DFT results

## W2HfTiO8 (Pmmm, orthorhombic), 1/1 superlattice
DFT (PBE) results
ρ: 8.541 g/cm3
mean nearest-neighbour (NN) spacing: 2.014 angstrom
lattice parameter a: 2.970 angstrom
b-axis length: 6.772 angstrom
c: 6.981 angstrom
mean bond length at the Ti site for 6-fold coordination: 2.048 angstrom

## PbGePAs (Cm, monoclinic)
DFT (PBEsol) results
calculated energy gap: 0.00 eV